DFT results

Q: What does ωB97M-V/SMD//B3LYP-D4 give for the aqueous cleavage of the Si-N bond of Si(NH2)2(OH)-N(SiH3)2 (a cluster model of silicon nitride) by H3PO4 (3 further explicit waters, etchant at 1 mol/L, associative path) (remark: this method missed its lab check)?
A: The electronic energy of the post-reactive complex measured from the reactants at infinite separation is -94.9 kJ mol⁻¹.

Task: estimate the ωB97M-V/SMD//B3LYP-D4 result for H3PO4-mediated Hf–O bond scission in the HfO2 model cluster Hf(OH)2F-OHf(OH)3 in water (3 additional explicit waters, etchant concentration 1 mol/L, via initial coordination of the entering group to the metal) (remark: this method missed its lab check; includes the metal's uptake of water; the metal may hold too few waters; forms with a further bridge, which can be much lower, were left out).
Answer: electronic energy of the post-reactive complex measured from the reactants at infinite separation -178.4 kJ mol⁻¹

Q: What does ωB97M-V/SMD//B3LYP-D4 give for the aqueous cleavage of the Si-O bond of Si(OH)2(O⁻)-OSiH3 (a cluster model of SiO2 in an alkali) by HF with H3O⁺ (3 further explicit waters, etchant at 1 mol/L, its parts already together, associative path) (remark: this method missed its lab check)?
A: The electronic energy of the post-reactive complex measured from the reactants at infinite separation is -152.1 kJ mol⁻¹.

Q: What does ωB97M-V/SMD//B3LYP-D4 give for HF-mediated Sc–O bond scission in the Sc2O3 model cluster Sc(OH)2(H2O)-OSc(OH)2(H2O) in water (3 additional explicit waters, etchant concentration 1 mol/L, via initial coordination of the entering group to the metal) (remark: this method missed its lab check; includes the metal's uptake of water; the metal may hold too few waters; forms with a further bridge, which can be much lower, were left out)?
A: The electronic energy of the post-reactive complex measured from the reactants at infinite separation is -169.8 kJ mol⁻¹.

Q: What does ωB97M-V/SMD//B3LYP-D4 give for the aqueous cleavage of the Si-O bond of Si(OH)3-OSiH3 (a cluster model of SiO2) by H2PO4⁻ (3 further explicit waters, etchant at 1 mol/L, associative path) (remark: this method missed its lab check)?
A: The electronic energy of the post-reactive complex measured from the reactants at infinite separation is -51.8 kJ mol⁻¹.

Q: What does ωB97M-V/SMD//B3LYP-D4 give for the aqueous cleavage of the Si-O bond of SiF3-OSi(CH3)3 (a cluster model of a silylated oxide or low-k film) by F⁻ (associative attack at 1 molar etchant, with 3 more water molecules included explicitly) (remark: this method missed its lab check)?
A: The electronic energy of the post-reactive complex measured from the reactants at infinite separation is -86.5 kJ mol⁻¹.

Task: estimate the ωB97M-V/SMD//B3LYP-D4 result for the aqueous cleavage of the Si-O bond of Si(OH)3-OSi(OH)3 (a cluster model of SiO2) by HF with acetic acid (3 further explicit waters, etchant at 1 mol/L, its parts already together, associative path) (remark: this method missed its lab check).
Answer: electronic energy of the post-reactive complex measured from the reactants at infinite separation -74.4 kJ mol⁻¹

Task: estimate the ωB97M-V/SMD//B3LYP-D4 result for the aqueous cleavage of the Si-Si bond of SiH3-SiH3 (a cluster model of silicon) by HCl (3 further explicit waters, etchant at 1 mol/L, its parts already together, direct path with no adduct) (remark: this method missed its lab check; a structure keeps a stray imaginary mode).
Answer: electronic energy of the post-reactive complex measured from the reactants at infinite separation -73.4 kJ mol⁻¹

Q: What does ωB97M-V/SMD//B3LYP-D4 give for the aqueous cleavage of the Si-Ge bond of SiH2(OH)-Ge(GeH3)3 (a cluster model of SiGe) by OH⁻ (3 further explicit waters, etchant at 1 mol/L, associative path) (remark: this method missed its lab check)?
A: The electronic energy of the post-reactive complex measured from the reactants at infinite separation is -151.9 kJ mol⁻¹.

Q: What does ωB97M-V/SMD//B3LYP-D4 give for the aqueous cleavage of the Si-H bond of Si(SiH3)3-H (a cluster model of silicon) by OH⁻ with N(CH3)4⁺ (with 3 extra water molecules treated explicitly, 1 mol L⁻¹ preassembled etchant, via an associative pathway) (remark: this method missed its lab check)?
A: The electronic energy of the post-reactive complex measured from the reactants at infinite separation is -92.0 kJ mol⁻¹.

Q: What does ωB97M-V/SMD//B3LYP-D4 give for the Si–Si cleavage step in silicon wet etching by aqueous HO2⁻ (cluster model Si(SiH3)2(OH)-SiH3, no O–O cleavage) (associative attack at 1 molar etchant, with 3 more water molecules included explicitly) (remark: this method missed its lab check)?
A: The electronic energy of the post-reactive complex measured from the reactants at infinite separation is -143.6 kJ mol⁻¹.

Task: estimate the ωB97M-V/SMD//B3LYP-D4 result for the aqueous cleavage of the Si-O bond of Si(OSi(OH)3)2F-OSi(OH)3 (a cluster model of SiO2) by acid hydrolysis with H3O⁺ (3 further explicit waters, etchant at 1 mol/L, associative path) (remark: this method missed its lab check; probably too high, as the hydronium must stay beside the bond).
Answer: electronic energy of the post-reactive complex measured from the reactants at infinite separation -27.9 kJ mol⁻¹

Task: estimate the ωB97M-V/SMD//B3LYP-D4 result for the aqueous cleavage of the Si-F bond of Si(OSiH3)(OH)2-F (a cluster model of fluorinated SiO2) by acid hydrolysis with H3O⁺ (associative attack at 1 molar etchant, with 3 more water molecules included explicitly) (remark: this method missed its lab check; probably too high, as the hydronium must stay beside the bond).
Answer: electronic energy of the post-reactive complex measured from the reactants at infinite separation 1.8 kJ mol⁻¹

Q: What does ωB97M-V/SMD//B3LYP-D4 give for the aqueous cleavage of the Si-O bond of Si(OH)2(O⁻)-OSiH3 (a cluster model of SiO2 in an alkali) by acid hydrolysis with H3O⁺ (3 further explicit waters, etchant at 1 mol/L, associative path) (remark: this method missed its lab check)?
A: The electronic energy of the post-reactive complex measured from the reactants at infinite separation is -117.4 kJ mol⁻¹.

Q: What does ωB97M-V/SMD//B3LYP-D4 give for the hydrolytic cleavage of Si(CH3)(OH)2-OSiH3 (model cluster for low-k SiOCH) at its Si–O bond with the aid of H2SO4 in aqueous medium (with 3 extra water molecules treated explicitly, 1 mol L⁻¹ preassembled etchant, via an associative pathway) (remark: this method missed its lab check)?
A: The electronic energy of the post-reactive complex measured from the reactants at infinite separation is -33.4 kJ mol⁻¹.

Task: estimate the ωB97M-V/SMD//B3LYP-D4 result for HBr-mediated In–As bond scission in the InAs model cluster In(OH)2(H2O)-AsH2 in water (route starting with metal binding of the new group, in 1 M pre-associated etchant with 3 extra explicit solvent waters) (remark: this method missed its lab check; includes the metal's uptake of water; the metal may hold too few waters).
Answer: electronic energy of the post-reactive complex measured from the reactants at infinite separation -67.5 kJ mol⁻¹

Q: What does ωB97M-V/SMD//B3LYP-D4 give for the aqueous cleavage of the B-O bond of B(OH)2-OSi(OH)3 (a cluster model of borosilicate glass) by H2O2 (keeping its O-O bond) (associative attack at 1 molar etchant, with 3 more water molecules included explicitly) (remark: this method missed its lab check)?
A: The electronic energy of the post-reactive complex measured from the reactants at infinite separation is -38.0 kJ mol⁻¹.

Q: What does ωB97M-V/SMD//B3LYP-D4 give for the aqueous cleavage of the Si-Si bond of SiH2(OH)-SiH2SiH3 (a cluster model of silicon) by OH⁻ (3 further explicit waters, etchant at 1 mol/L, associative path) (remark: this method missed its lab check)?
A: The electronic energy of the post-reactive complex measured from the reactants at infinite separation is -167.1 kJ mol⁻¹.

Q: What does ωB97M-V/SMD//B3LYP-D4 give for wet-chemical scission of the hafnium silicate model compound Hf(OH)3–OSi(OH)3 at its Hf–O linkage by HF combined with H3O⁺ in aqueous medium (route starting with metal binding of the new group, in 1 M pre-associated etchant with 3 extra explicit solvent waters) (remark: this method missed its lab check; includes the metal's uptake of water; the metal may hold too few waters; forms with a further bridge, which can be much lower, were left out)?
A: The electronic energy of the post-reactive complex measured from the reactants at infinite separation is -195.1 kJ mol⁻¹.

Task: estimate the ωB97M-V/SMD//B3LYP-D4 result for the aqueous cleavage of the Si-O bond of Si-OH at a corner of the cage Si4O6, whose other corners bear H (a cluster model of SiO2) by H3PO4 (associative attack at 1 molar etchant, with 3 more water molecules included explicitly) (remark: this method missed its lab check).
Answer: electronic energy of the post-reactive complex measured from the reactants at infinite separation -23.4 kJ mol⁻¹

Q: What does ωB97M-V/SMD//B3LYP-D4 give for the reaction of ZrF3–OZr(OH)3 (model compound for ZrO2) with HF and the H3O⁺ ion that cleaves the Zr–O linkage in water (route starting with metal binding of the new group, in 1 M pre-associated etchant with 3 extra explicit solvent waters) (remark: this method missed its lab check; includes the metal's uptake of water; the metal may hold too few waters; forms with a further bridge, which can be much lower, were left out)?
A: The electronic energy of the post-reactive complex measured from the reactants at infinite separation is -241.9 kJ mol⁻¹.

Task: estimate the ωB97M-V/SMD//B3LYP-D4 result for the reaction of Si(OH)2F–OSiH3 (model compound for SiO2) with H3PO4 and the H3O⁺ ion that cleaves the Si–O linkage in water (with 3 extra water molecules treated explicitly, 1 mol L⁻¹ preassembled etchant, via an associative pathway) (remark: this method missed its lab check).
Answer: electronic energy of the post-reactive complex measured from the reactants at infinite separation -34.8 kJ mol⁻¹

Task: estimate the ωB97M-V/SMD//B3LYP-D4 result for the reaction of Ge(OH)3–OGeH3 (model compound for GeO2) with HF and the H3O⁺ ion that cleaves the Ge–O linkage in water (with 3 extra water molecules treated explicitly, 1 mol L⁻¹ preassembled etchant, via an associative pathway) (remark: this method missed its lab check).
Answer: electronic energy of the post-reactive complex measured from the reactants at infinite separation -61.4 kJ mol⁻¹

Q: What does ωB97M-V/SMD//B3LYP-D4 give for the reaction Si(OH)2F-OSiH3 + CH3COOH (aq, Si-O cleavage, SiO2 cluster model) (associative attack at 1 molar etchant, with 3 more water molecules included explicitly) (remark: this method missed its lab check)?
A: The electronic energy of the post-reactive complex measured from the reactants at infinite separation is -12.7 kJ mol⁻¹.